Computed values

Cs2TlInBr6 [P21/c]; the study of doping limits (r2SCAN+rVV10, against HSE06's band edges); n-type Fermi-level pinning position below the conduction band edge: 0.81 eV
ScInSe3 [Cmc2_1]; the study of doping limits (r2SCAN+rVV10, against HSE06's band edges); n-type Fermi-level pinning position below the conduction band edge: -0.29 eV; p-type doping limit above the VBM: 0.25 eV
ordered Ba0.25Sr0.75O [Pm-3m]; the study of doping limits (r2SCAN, against HSE06's band edges); n-type Fermi-level pinning position below the conduction band edge: 0.04 eV; p-type doping limit above the VBM: 0.00 eV; lesser of the p-type doping limit above EV and the n-type doping limit below EC: 0.00 eV
NaLi3TiTeSe3 [P21]; the study of doping limits (r2SCAN+rVV10, against HSE06's band edges); n-type Fermi-level pinning position below the conduction band edge: 0.97 eV; p-type doping limit above the VBM: 1.00 eV; lesser of the p-type doping limit above EV and the n-type doping limit below EC: 0.97 eV
ordered Sr0.25Ca0.75Se [P-3m1]; the study of doping limits (r2SCAN+rVV10, against HSE06's band edges); n-type Fermi-level pinning position below the conduction band edge: -0.54 eV; p-type doping limit above the VBM: -0.67 eV; max(n-type doping limit below CBM, p-type doping limit above VBM): -0.54 eV
K2PdSe2 [Cmc21]; the study of doping limits (r2SCAN+rVV10, against HSE06's band edges); n-type Fermi-level pinning position below the conduction band edge: -0.11 eV; p-type doping limit above the VBM: -0.54 eV
LuAg3Sc2S6 [P31m]; the study of doping limits (r2SCAN, against HSE06's band edges); n-type Fermi-level pinning position below the conduction band edge: 1.26 eV
Pr2ZnO4 [P42/ncm]; the study of doping limits (r2SCAN, against HSE06's band edges); n-type Fermi-level pinning position below the conduction band edge: 1.35 eV
RbKSnO3 [C2/c]; the study of doping limits (r2SCAN, against HSE06's band edges); n-type Fermi-level pinning position below the conduction band edge: -0.27 eV; p-type doping limit above the VBM: 0.65 eV
RbInTe2 [I4/mcm]; the study of doping limits (r2SCAN, against HSE06's band edges); n-type Fermi-level pinning position below the conduction band edge: -0.11 eV
inverse spinel magnesium orthostannate [Imma]; the study of doping limits (r2SCAN, against HSE06's band edges); n-type Fermi-level pinning position below the conduction band edge: 0.04 eV; p-type doping limit above the VBM: 1.85 eV
W3Te2Se4 [C2/c]; the study of doping limits (r2SCAN+rVV10, against HSE06's band edges); n-type Fermi-level pinning position below the conduction band edge: -0.88 eV
ordered Ge0.125Si0.875 [R-3m]; the study of doping limits (r2SCAN, against HSE06's band edges); n-type Fermi-level pinning position below the conduction band edge: -1.44 eV
Cd4Te2SeS [Pc]; the study of doping limits (r2SCAN+rVV10, against HSE06's band edges); n-type Fermi-level pinning position below the conduction band edge: -0.53 eV; p-type doping limit above the VBM: -0.10 eV
Mg3Ga8Al2Sn3P16 [P-42c]; the study of doping limits (r2SCAN, against HSE06's band edges); n-type Fermi-level pinning position below the conduction band edge: 0.76 eV; p-type doping limit above the VBM: 0.86 eV; lesser of the p-type doping limit above EV and the n-type doping limit below EC: 0.76 eV
LiSiSe2 [P-1]; the study of doping limits (r2SCAN, against HSE06's band edges); n-type Fermi-level pinning position below the conduction band edge: 0.72 eV; p-type doping limit above the VBM: 0.85 eV; lesser of the p-type doping limit above EV and the n-type doping limit below EC: 0.72 eV